crystal & symmetry & system & functional & result \\
\hline
Sr₂H₃Br & P-3m1, trigonal & - & HSE & calculated min. direct gap 3.06 eV; calculated band gap with SOC 3.03 eV \\
Ga₂CuPdTi₂ & P-6m2, hexagonal & - & r²SCAN & elastic constant C11 277 GPa; elastic constant C12 113 GPa; elastic constant C13 77.3 GPa; elastic constant C33 213 GPa; elastic constant C44 56.3 GPa \\
La2MgCu3Ge4 & P-4m2 & - & r²SCAN & magnitude of the Mg quadrupole coupling constant 3.03 MHz; max. NQR freq. (Mg) 0.909 MHz \\
C₆H₆Li₂O₆ & C2/m, monoclinic & - & r2SCAN+rVV10 & hole eff. mass (6° from c) 6.1 m_e; b-axis hole effective mass 21 m_e; effective mass of holes at 6° to the bc-plane normal 36 m_e \\
In₄Rh₃Ru & P4/mmm, tetragonal & - & r²SCAN & unscreened Drude ħω_p 4.07 eV; minimum unscreened plasma energy over polarizations 3.99 eV; position of the lowest plasmon resonance 12.86 eV; fraction of incident sunlight absorbed by an opaque specimen 46 %; VLT (10 nm film) 29 %; hyperbolic bandwidth 0.00 eV \\
CuSbAsTe & R-3m, rhombohedral & - & r2SCAN+rVV10 & unscreened Drude ħω_p 2.98 eV; minimum unscreened plasma energy over polarizations 1.63 eV; position of the lowest plasmon resonance 16.61 eV; fraction of incident sunlight absorbed by an opaque specimen 59 %; VLT (10 nm film) 48 %; hyperbolic bandwidth 0.00 eV \\
In₃CoLa₄ & P4/mmm, tetragonal & - & r²SCAN & ρλ along the worst axis 39.9 ×10⁻¹⁶ Ω m²; spin polarization of the current 32 % \\
Pt₄SrGe₂ & P4₂/mnm, tetragonal & - & r²SCAN & average QTAIM atomic volume of Sr 16.6 Å^3; average QTAIM atomic volume of Pt 19.8 Å^3; average QTAIM atomic volume of Ge 14.2 Å^3 \\
YSr₄Se₅ & I4/m, tetragonal & - & r2SCAN+rVV10 & ε_2 at 0.5 eV excluding the intraband (Drude) term 2.2; ε_2 at 0.75 eV excluding the intraband (Drude) term 1.6; ε_2 at 1 eV excluding the intraband (Drude) term 0.84; ε_2 at 1.25 eV excluding the intraband (Drude) term 0.58; ε_2 at 1.5 eV excluding the intraband (Drude) term 0.40; ε_2 at 2 eV excluding the intraband (Drude) term 0.21 \\
NaLa4AuO8 & Cmmm & - & r2SCAN shifted to the HSE06 gap & n(0) 2.05; electronic dielectric constant 4.21; index of refraction n for 589 nm light 2.10; birefringence in the long-wavelength limit 0.125; birefringence at 589 nm 0.139; V_d 34 \\
AlCu & Pmma, orthorhombic & - & r²SCAN & unscreened plasma frequency 5.71 eV; Fermi-surface rms average of v_F 9.71 ×10⁵ m/s; λ × ρ_0 15.7 ×10⁻¹⁶ Ω m²; ħω_p,min 5.44 eV; Drude plasma energy (maximum over directions) 6.14 eV; ρ_0λ along the best axis 13.4 ×10⁻¹⁶ Ω m² \\
RhPtBaO₆ & P312, trigonal & - & r²SCAN & O 2p orbital occupancy per atom 4.9; mean energy of the filled oxygen 2p states measured from the valence band edge -3.50 eV \\
In₅MgLa₆ & Cmmm, orthorhombic & - & r²SCAN & ε_2 at 3 eV excluding the intraband (Drude) term 9.9; ε_2 at 5 eV excluding the intraband (Drude) term 5.2 \\
CdHg₃Ca₄ & R-3m, rhombohedral & - & r²SCAN & Ca 3d partial density of states at the Fermi level per eV per Ca atom 0.57; Hg 5d partial density of states at the Fermi level per eV per Hg atom 0.013; Cd 4d partial density of states at the Fermi level per eV per Cd atom 0.006 \\
MgCa₁₄Sr & P4/mmm, tetragonal & - & r²SCAN & absorption cross section per unit volume of a small sphere in water from 400 to 700 nm 82 μm²/μm³; absorption cross section per unit volume of a small sphere in water from 700 to 1350 nm 5.2 μm²/μm³ \\
Ni₂BiSr₅O₁₀ & I4/mmm, tetragonal & - & r2SCAN+U & modulus of the Ni atomic spin moment with SO coupling 1.03 Bohr magnetons; total spin moment M_spin with spin–orbit coupling (SOC) 1.00 μB per formula unit \\
Sn₄Ir₃RhCa₂ & P-4m2, tetragonal & - & r²SCAN & DOS at E_F 0.46 per eV per atom \\
La₂SrSi₆ & P6/mmm, hexagonal & - & r²SCAN & L* (CIELAB colour) 81; a* coordinate in CIELAB color space 0.00; CIELAB b* 10; metric chroma C*_ab 10 \\
RhAuF₅ & C2/c, monoclinic & - & r²SCAN & calculated min. direct gap 0.69 eV; calculated band gap with SOC 0.57 eV \\
SnZrF₆ & Cmme, orthorhombic & - & r2SCAN+rVV10 & minimum Zr–F interatomic distance 2.05 Å; minimum Sn–F interatomic distance 2.26 Å \\
KTlPb2Cl6 & R3 & - & r2SCAN+rVV10 & minimum Pb–Cl interatomic distance 2.82 Å; minimum K–Cl interatomic distance 3.10 Å; minimum Tl–Cl interatomic distance 3.18 Å \\
RuHBr4 & C2/c & 99Ru Mössbauer spectrum & r2SCAN+rVV10 & δ_IS (Ru, rel. to Ru metal) -0.66 mm/s; eQV_zz(Ru) -1.34 mm/s; V_zz at the Ru nucleus -17.3 ×10²¹ V/m²; η_Q(Ru) 0.04 \\
LaNiSb & I41md & - & r²SCAN & DOS at E_F 0.55 per eV per atom \\
CoKP₃O₉ & P-6c2, hexagonal & - & r2SCAN+U & band gap pressure coefficient -4.0 meV/GPa; calculated band gap volume deformation potential 0.27 eV; calculated V(∂E_g^dir/∂V) 0.28 eV; relative change in magnetic moment per unit volumetric strain, (dM/M)/(dV/V) -0.01; K 68.5 GPa \\